* Ti$_{5}$HfN$_{6}$ [#12]: DFT (r2SCAN) volume 10 Å³ per atom
* ZrO$_{2}$ [#62], Zr-site Nb, on 1 of 8 sublattice sites: DFT (PBE) (remark: doubtful) largest spin moment on one atom 0.614 μB
* Sc$_{2}$O$_{3}$, slab model of the (0001) surface, approx. thickness 7 Å, Se instead of the outermost O: DFT (LDA) density of states within about 0.2 eV of the Fermi level 0.667 states/eV per atom
* BiSb [R3m]: DFT (PBEsol) volume 32 Å³ per atom
* Y$_{4}$TaSbNb$_{2}$O$_{16}$ [#5]: HSE06@PBE calculated band gap 5.2 eV
* Sc$_{4}$COCl$_{4}$, atomically thin sheet: DFT (r2SCAN) work function 4.3 eV
* In4GaPAs4 [R3m], (11-20) surface, 4.2 Å film: DFT (PBEsol) surface energy 0.5 J/m²
* ordered Zr$_{0.5}$Ti$_{0.5}$N [#166], neutral missing N atom, vs. pure elements, 28 atoms/cell: PET-OMAD-S (machine-learned potential) formation energy 2.9 eV